Computed values

Task: estimate the DFT (r2SCAN) result for Ti2Ru2C3N (space group Cmmm).
Answer: DOS within ~0.2 eV of EF 0.631 states/eV per atom

Task: estimate the hybrid DFT (HSE06) result for rhombohedral Y2Ge (space group R-3m).
Answer: DOS within ~0.2 eV of EF 0.504 states/eV per atom and average Fermi velocity 3.461 10⁵ m/s

Q: What does HISS give for tetragonal MgY2ScN (space group P4/mmm)?
A: The DOS within ~0.2 eV of EF is 0.368 states/eV per atom, the modulus of rigidity (Hill average) is 62.55 GPa, the Hill Young's modulus EH is 150.5 GPa, the elastic stiffness coefficient c11 is 148.8 GPa, the elastic stiffness coefficient c12 is 24.84 GPa and the elastic stiffness coefficient c13 is 66.03 GPa.

Task: estimate the OFR2 result for tetragonal Sn2PbSi (space group I-42d).
Answer: DOS within ~0.2 eV of EF 0.062 states/eV per atom

Task: estimate the DFT (r2SCAN) result for tetragonal LuNi2Si2 (space group I4/mmm) (uniaxial [100] strain of +2%).
Answer: DOS within ~0.2 eV of EF 0.557 states/eV per atom, strain energy 3.360 meV atom⁻¹ and uniaxial stress (tension positive) 3.946 GPa

Q: What does DFT-PBEsol give for rhombohedral Pt2Au3 (space group R-3m)?
A: The DOS within ~0.2 eV of EF is 0.452 states/eV per atom.

Q: What does DFT (LDA) give for cubic Pt6AuSb (space group Fm-3m)?
A: The DOS within ~0.2 eV of EF is 0.869 states/eV per atom.

Q: What does DFT (r2SCAN) give for tetragonal Hf2ZnNi3Al2 (space group P-4m2)?
A: The DOS within ~0.2 eV of EF is 0.455 states/eV per atom.